With SOGGA, we obtain for a neutral Si vacancy (site 2 of 8) in GeSi8C [Imm2] (50-atom cell) a density of states within about 0.4 eV of the Fermi level of 0.083 states/eV per atom.
With DFT-PBEsol, we obtain for Zr5Ta3Rh [Imm2] a density of states within about 0.4 eV of the Fermi level of 1.252 states/eV per atom and an energy of mixing from Zr8Rh and Ta8Rh in the I4/mmm structure of 96.00 meV/atom.
Calculations on NbRh [P4/mmm] with TM yield a density of states within about 0.4 eV of the Fermi level of 0.856 states/eV per atom.
Calculations on gold replacing nickel (AuNi) in NiAs-type nickel polonide (1 in every 16 substituted) with HSE12 yield a density of states within about 0.4 eV of the Fermi level of 0.393 states/eV per atom.
With mBEEF, we obtain for germanium replacing silicon (GeSi) (9-fold site) in Ni4Sc2Si4Zr [Immm] (25% Ge-doped) a density of states within about 0.4 eV of the Fermi level of 0.483 states/eV per atom.
With DFT-HSE06, we obtain for copper replacing chromium (CuCr) (8-fold site) in Au5Cr3 [Cmmm] (16.7% Cu-doped) (remark: not the ground state) a density of states within about 0.4 eV of the Fermi level of 0.287 states/eV per atom, a spin polarisation near the Fermi level of 6.37 %, a net spin moment of the cell of 22.82 μB and a largest spin moment on one atom of 4.151 μB.
With TM, we obtain for a neutral carbon-site vacancy (VC) (site 2 of 5) in C5Nb2WZr2 [Cm] (supercell of 30 atoms) a density of states within about 0.4 eV of the Fermi level of 0.304 states/eV per atom.
Calculations on niobium replacing molybdenum (NbMo) in IrMoO5 [Amm2] (1 in every 4 substituted) with DFT-r2SCAN (remark: doubtful: the average over energy may be far from the value at the Fermi level itself, and can even change the other way) yield a density of states within about 0.4 eV of the Fermi level of 0.255 states/eV per atom.